trigonal Ga$_2$Al$_4$AsBi$_5$ (space group P3m1), biaxial ε$_∥$ = +1%, (11-20) plane | MACE-MPA-0 (machine-learned potential) | strain energy per atom 1.434 meV per atom | mean in-plane stress σ$_∥$ (positive = tensile) 0.727 GPa
tetragonal Ca$_3$PbSe$_4$ (space group I4/mmm) | r2SCAN | reciprocal of the direction-averaged inverse hole effective mass 0.200 m_0 | ΔE vs. P4/mmm order -0.065 meV per atom
rhombohedral TaNb$_2$CrN$_4$ (space group R3m) | PET-OMat-S (machine-learned potential) | lowest q = 0 optical phonon frequency ν$_{opt}$ (minus sign if imaginary) 84.83 1/cm
orthorhombic InB$_2$Al$_2$P$_5$ (space group C222$_1$) | SevenNet-0 (machine-learned potential) | lowest q = 0 optical phonon frequency ν$_{opt}$ (minus sign if imaginary) 51.93 1/cm
orthorhombic H$_4$Hg$_2$N$_2$BrCl (space group Pmm2), (001) biaxial strain, ε$_∥$ = +2.4%, ε$_⊥$ = 0 | LAK | average electron effective mass 0.48 m_0
monoclinic ordered CsRbTe$_{0.5}$Se$_{0.5}$ (space group C2/c), ordered, space group Imm2 | HSE06 (remark: doubtful: it includes the strain energy of another functional's geometry) | ΔE vs. Imma order -0.004 meV per atom
cubic SrVO3 (space group Pm-3m), +2.25% shear strain between [110] and [001] | LDA (remark: doubtful: the k-mesh, or the interpolation on it, may be too coarse) | near-E$_F$ spin polarization 10.32 % | largest local magnetic moment (spin contribution) 0.279 μB
Co2Pt2Ni (space group Imm2), -1.5% biaxial strain in the (001) plane | PBEsol | unit cell dimension a 2.594 Å | b 3.507 Å | cell length c 13.54 Å | mass density 15.28 g/cc | average nearest-neighbor distance 2.463 Å | shortest center-to-vertex distance in the Ni coordination polyhedron 2.368 Å